1. 2×1 dimer-reconstructed diamond(100) surface, one H per dimer atom, etch step (*C)2(*CH)CH + F2(g) → (*C)2CHF + *CHF (F2 breaking the C-C dimer bond), A = 1.01 nm² per surface cell: rev-vdW-DF2//r²SCAN+rVV10 (remark: not checked against measurements) reaction energy ΔEr from the isolated reactants to the product -2.02 eV, ΔE_rxn (separated reactants → product, most favourable site found) -2.56 eV
2. (101) surface of α-cristobalite SiO₂ with 4.9 Q³ silanols per nm², reaction O-GaEt2* + N2H4 → O-GaEt(NHNH2)* + C2H6 (co-reactant's ligand exchange; following O-H* + GaEt3 → O-GaEt2* + C2H6; the grafted Ga is bonded to one O and one OH of the surface), lateral cell size 1.63 nm²: RPBE//r²SCAN+rVV10 (remark: not checked against measurements) net energy change from isolated reactants to isolated products -0.70 eV, net energy change from isolated reactants to isolated products at the most favorable site examined -0.81 eV, reaction energy from isolated reactants to adsorbed products (before desorption) -0.45 eV, ΔE for desorption of the volatile product -0.25 eV
3. Ge(110) with one F on each top Ge atom, etch step (*Ge)(*GeF)2GeF + H(g) → (*GeF)2GeHF + *Ge• (H• breaking the Ge-Ge back bond), A = 1.36 nm² per surface cell: RPBE//r²SCAN+rVV10 (remark: not checked against measurements) reaction energy ΔEr from the isolated reactants to the product -1.29 eV
4. the reaction Al(C2H5)(CH3O)* → Al(CH3O)* + C2H5* on Al-terminated D023-ZrAl3(110): r²SCAN+rVV10//rev-vdW-DF2 (remark: this method puts whole depositions too far uphill) ΔE of reaction with adsorbates at infinite separation 0.76 eV
5. the reaction SiH3CH3* → SiH2CH3* + H* on Si-terminated NiSi2(111) precovered with 15.6 Ni per nm², 1.15 nm² cell: r²SCAN+rVV10//rev-vdW-DF2 (remark: not checked against measurements) ΔE of reaction with adsorbates at infinite separation -0.28 eV
6. the reaction SiCl3CH3* → CH3* + SiCl3* on Sc/Si-terminated ScSi(010) (axes c < a < b): optB88-vdW//rev-vdW-DF2 (remark: not checked against measurements) ΔE of reaction with adsorbates at infinite separation -1.45 eV
7. COOH* → CO₂* + H* on Rh(211) already carrying 5.6 × 10¹⁴ CO/cm², lateral cell area: 1.07 nm²: r²SCAN+rVV10//rev-vdW-DF2 (remark: not checked against measurements; the slab's lower magnetic state isn't used) ΔE of reaction with adsorbates at infinite separation 0.16 eV
8. MoBr₄* + SiH₃* → MoBr₃* + SiH₃Br* on Mo₅Si₃(110) (Si termination): optB88-vdW//rev-vdW-DF2 (remark: this method puts whole depositions too far uphill) ΔE of reaction with adsorbates at infinite separation -1.01 eV
9. decomposition of CH₃CH₂I* into C₂H₅* and I* over Ir(111) with MeCp preadsorbed at 1.9 × 10¹⁴ cm⁻², lateral cell area: 1.61 nm²: r²SCAN+rVV10//rev-vdW-DF2 (remark: not checked against measurements) ΔE of reaction with adsorbates at infinite separation -1.40 eV
10. hydrogenated amorphous silicon carbide (SiC:H) with 42% H (modelled as Si40C44H60), reaction Si-H + H2S → Si-SH + H2 of one molecule with one Si-H bond, at one 1.5 Å bond picked for a low transition state, with the attacked Si bonded to 1 H and 3 C, and the leaving H to 1 Si: PBE0-D3(BJ) on r²SCAN+rVV10 geometries (remark: the same calculation in r2SCAN+rVV10 missed its lab check on reaction energies; the glass is a bond-switching model) overall reaction energy from the separated molecule and glass to the reacted glass and gaseous by-product (negative if exothermic) -0.49 eV
11. reaction Al(iPr-amd)(CH3)* → Al(iPr-amd)* + CH3* on Co(0001), iPr-amd: N,N'-diisopropylacetamidinate: rev-vdW-DF2 (remark: this method puts whole depositions too far uphill) ΔE of reaction with adsorbates at infinite separation -0.38 eV
12. fluorinated In₂O₃(111) surface of the bixbyite phase at a F coverage of 3.4 nm⁻², ligand transfer F* + HBr → Br* + HF, which hands Br to a top In atom (originally bonded to 3 O and 3 F), A = 1.78 nm² per surface cell: ωB97M-V//r²SCAN+rVV10 (remark: not checked against measurements) energy of reaction between the separated reactants and the separated products -0.60 eV, reaction energy from the separated reactants to the adsorbed products, before desorption -1.14 eV, desorption energy of the gaseous reaction product 0.53 eV